With r²SCAN, we obtain for Al2In2PAs3 (space group R3m) (-0.8% biaxial strain in the (11-20) plane) a strain normal to the (11-20) plane of 0.917 %.
With GGA-PBEsol, we obtain for Cd3SSeTe (space group P3m1) (-2% biaxial strain in the (11-20) plane) a strain normal to the (11-20) plane of 2.115 %.
Calculations on In5P2As3 (space group R3m) (-1.5% biaxial strain in the (11-20) plane) with GGA-PBEsol yield a strain normal to the (11-20) plane of 1.149 %.
With GGA-PBE, we obtain for Al3Ti2C4 (space group P63/mmc) (+1% biaxial strain in the (11-20) plane) a strain normal to the (11-20) plane of -0.536 %.
With GGA-PBEsol, we obtain for CuPt-ordered Ga2PAs (space group R3m) (-1.5% biaxial strain in the (11-20) plane) a strain normal to the (11-20) plane of 0.884 %.